normal-density amorphous SiO2 prepared by bond switching with a single Mg interstitial, mean over cells' lowest sites | HSE06 on r²SCAN geometries (remark: not checked against measurements; the glass is a bond-switching model) | transition level above valence band (+2/0): 4.39 eV
reaction MoO2Br2* + SiH3* → MoO2Br* + SiH3Br* on Si-terminated hexagonal MoSi2(10-11) | optB88-vdW//rev-vdW-DF2 (remark: the same calculation in rev-vdW-DF2 missed its lab check) | activation barrier from the separately adsorbed reactants: 1.35 eV
Y-substituted polar orthorhombic Hf0.5Zr0.5O2 with Y on 6.25% of cation sites and 1.56% of the O sites vacant to compensate it, (111) film at -1% biaxial strain, one quasi-random Hf15Zr15Y2O63 cell | PBEsol (remark: not checked against measurements) | mean static permittivity (at fixed strain): 23.5 | static permittivity normal to the film (at fixed strain): 23.8 | mean optical permittivity: 5.24 | static permittivity along the long axis a (at fixed strain): 20.5 | static permittivity along b (at fixed strain): 25.1 | static permittivity along the polar axis c (at fixed strain): 24.9
reaction Al(iPr-amd)* → Al* + iPr-amd* on Cu(111), iPr-amd: N,N'-diisopropylacetamidinate | harmonic transition-state theory on r²SCAN+rVV10//rev-vdW-DF2 (remark: the same calculation in rev-vdW-DF2 missed its lab check on barriers) | log10 of the forward rate constant in s⁻¹ (200 °C): -9.3 | log10 of the forward rate constant in s⁻¹ (300 °C): -5.8 | log10 of the forward rate constant in s⁻¹ (400 °C): -3.3 | log10 of the backward rate constant in s⁻¹ (300 °C, per site at unit coverages): 11.0
clean TiN(100), bis(cyclopentadienyl)ruthenium adsorbed on a full inhibitor layer of butanal (bound by butanal → C4H7O* + ½ H2; 5.6 per nm²), 1.78 nm² cell | r²SCAN+rVV10 | shortest distance from the molecule's H to an inhibitor's H: 2.15 Å | height of the precursor's Ru above the undisturbed layer's top heavy atom: 0.9 Å | net Bader charge of the adsorbed molecule: 0.01 e
B-substituted Si (Fd-3m, dopant site fraction 3.12%, dopant density 1.5×10²¹ cm⁻³), periodic array of neutral dopants, at the undoped r2SCAN lattice, no spin-orbit coupling | LAK on r²SCAN geometries (remark: not checked against measurements) | Fermi level below the valence band edge: 0.391 eV | Fermi level below the conduction band edge: 1.513 eV
hydroxylated m-HfO2(001) (7.6 μ-OH per nm²), band of the rock of CH3 bonded to Si (the highest in wavenumber of 3 such; 3 modes per cell) at the reacting site after the step O-H* + SiMe3(NMe2) → O-SiMe3* + HNMe2, 1.1 nm² cell | PBEsol (remark: not checked against measurements; the product may have lower forms) | infrared intensity (per cell, field normal to the surface): 14 km/mol
gas-phase ion-pair formation e⁻ + WO2H(OiPr) → WO2H⁻ + OiPr⁺ (rearranged) + e⁻ | B2GP-PLYP-D3(BJ)//ωB97X-D3(BJ) (remark: not checked against measurements; a ground state's spin is unsure) | thermochemical threshold energy at 0 K: 8.94 eV
dissociative electron ionisation of an isolated MoF3(NH2) molecule into MoF2(NH2)⁺, atomic fluorine and 2 outgoing electrons | PBE0-D3(BJ)//ωB97X-D3(BJ) (remark: not checked against measurements) | thermochemical threshold energy at 0 K: 12.87 eV
aqueous oxidation of the Si-H bond of Si(OH)-H on an edge of a ten-atom cage cut from silicon and capped with H, as on a (100) face (a cluster model of silicon) by H2O2, 3 further explicit waters, etchant at 1 mol/L, an alternative to the lowest path found, multistep oxidation | r²SCAN-D4/SMD//B3LYP-D4 (remark: this method missed its lab check) | Gibbs energy barrier at 25 °C (largest rise from the reactants or any minimum reached first): 100.5 kJ/mol
MgO in the B1 (NaCl) phase, (111) film at -1% biaxial strain, space group R-3m, pseudocubic axes a ≤ b ≤ c | LDA (remark: not checked against measurements) | lattice constant a: 4.139 Å | lattice constant b: 4.139 Å | lattice constant c: 4.139 Å | volume per formula unit: 17.73 Å³ | largest deviation of a cell angle from 90°: 0.5 degrees
atomic F adsorbed on Al-terminated RuAl(100) precovered with 9.3 Al per nm², 1.07 nm² cell | rev-vdW-DF2 | net Bader charge on the adsorbate: -0.91 e | work function change on adsorption: 0.43 eV | highest harmonic wavenumber of the adsorbate: 562 cm-1
amorphous Si3N4 with 4.3 NH2 and 4.3 NH per nm², dicarbonyl(methylcyclopentadienyl)(nitrosyl)molybdenum adsorbed on a full inhibitor layer of acetic acid (bound by AcOH + NH2* → C2H3O2* + NH3; 4.3 per nm²), less one molecule per cell,, 1.16 nm² cell | r²SCAN+rVV10 (remark: one patch of a glass that a learned potential made; the slab has a lower form) | shortest distance from the molecule's O to the surface's Si: 2.90 Å | height of the precursor's Mo above the undisturbed layer's top heavy atom: 1.0 Å | net Bader charge of the adsorbed molecule: -0.01 e
crystalline InGaZnO4 (R3m) at a substitutional Ge doping level of 3.1×10²¹/cm³ (Zn-site fraction 25%), crystal with Ga and Zn in separate layers, periodic array of neutral dopants, at the undoped r2SCAN lattice, no spin-orbit coupling | LAK on r²SCAN geometries (remark: not checked against measurements; the Fermi level is uncertain) | Fermi level above the conduction band edge: 2.615 eV
aqueous-phase Si–O bond scission by H3PO4 in the Si model cluster SiH2(SiH3)-OH, 3 further explicit waters, etchant at 1 mol/L, associative path | PBE0-D3(BJ)/SMD//B3LYP-D4 (remark: this method missed its lab check) | Gibbs energy barrier at 25 °C (largest rise from the reactants or any minimum reached first): 50.3 kJ/mol | log10 of the Eyring rate per bond in s⁻¹ (25 °C, 1 mol/L of etchant): 4.0
otherwise H-covered Si(001)-2×1, reaction SiH3Cl(g) → SiH2Cl* + H* (dissociative adsorption) at the two atoms of one dimer (bare Si and bare Si), 2.36 nm² cell | r²SCAN+rVV10 | Si-Si distance at the transition state (a bond that the reaction forms): 2.78 Å | H-Si distance at the transition state (a bond that the reaction forms): 1.65 Å | Si-H distance at the transition state (a bond that the reaction breaks): 1.63 Å | lower bound on the transition state's imaginary frequency: 56 cm-1
rutile-phase TiO2 with 1 substitutional Zr on the Ti sublattice per 8-formula-unit supercell, (110) film clamped to the lattice of SnO2, space group P1, the ideal rutile cell's axes a ≤ b | PBEsol (remark: not checked against measurements; functionals give different space groups; for one orientation of the dopants; undoped rutile TiO2 comes out much too soft; includes local shifts around the defects) | mean polar displacement of Ti along a: 0.018 Å | mean polar displacement of Ti along b: 0.028 Å | mean polar displacement of Ti along c: 0.142 Å
non-polar orthorhombic (Pbcn) HfO2 with Mg on 6.25% of the cation sites and compensating vacancies on 3.12% of the O sites, stress-free, one quasi-random Hf30Mg2O62 cell | r²SCAN+rVV10 (remark: not checked against measurements) | energy relative to the polar Pca21 phase: 94.4 meV per formula unit
amorphous InGaZnO4, H atom (neighbours In at 1.88 Å (which has 5 O), Ga at 1.95 Å (4 O); nearest O at 2.49 and 2.55 Å) at interstitial H (charge -1; as H on metal; nearest metals In at 1.9 Å, Ga at 2.0 Å, Zn at 2.6 Å, Ga at 3.1 Å and Zn at 3.4 Å) | LAK on r²SCAN geometries (remark: such values missed their lab check, which had only other elements; a learned potential made the glass; usually not the lowest form at this charge) | quadrupole coupling C_Q of ²H: 0.036 MHz | field-gradient asymmetry η: 0.72
sapphire (Al2O3), Al-site vacancy (V_{Al}), charge +1, spin 1, about C1 symmetry, nucleus: Al with 6 O at 1.81 to 2.00 Å, 1.93 Å from the atom with the most spin | DD-PBE0 on HSE06 geometries (remark: the state is in doubt; the isotropic part lacks core polarization) | isotropic ²⁷Al hyperfine coupling a: -11.1 MHz | axial ²⁷Al hyperfine coupling b (A∥ = a + 2b): 0.66 MHz
single In impurity atom in low-density glassy SiO2, charge +1, mean over cells | r²SCAN (remark: the glass is a bond-switching model) | Bader charge of In (at the transition state of migration): 0.92 e | net spin moment (at the transition state of migration): 0 μB | distance from In to its nearest atom (at the transition state of migration): 2.60 Å | strain energy of the glass (at the transition state of migration): 0.29 eV
S on an interfacial Ti site (coherent interface, C54 TiSi2(001) / O-terminated α-quartz SiO2(0001)), one solute atom per 0.59 nm², matched at 1:1 surface cells, rotated by 0.1°, SiO2 strained by -2.9% and -3.4%, with a the shortest axis and c the longest | RPBE (remark: the same calculation in r2SCAN missed its lab check; an idealized interface, with no sites tried inside the SiO2; a lower, rearranged form isn't counted; the fracture surfaces are metastable; the host has moments that may be an artifact; the conductor would break within itself first; the bare oxygen-rich face may have a lower form) | Rice-Wang change in the work of separation per solute atom (negative if embrittling) (solute on the TiSi2 fracture surface): -3.58 eV
gaseous Hf(SiH3)4, name: tetrakis(silyl)hafnium | ωB97X-D3(BJ) | Hirshfeld charge on the Hf atom: 0.54 e | Hirshfeld charge on each silyl ligand: -0.13 e
HF + SiF3(SnH3) → SiF4 + SnH4 (in water), undissociated molecules at 1 mol/L in pure water, no explicit solvent | ωB97M-V/SMD//B3LYP-D4 (remark: checked against only a few measurements; the continuum hydrates HF too weakly) | Gibbs energy of reaction at 25 °C: -107.1 kJ/mol | electronic energy of reaction: -98.9 kJ/mol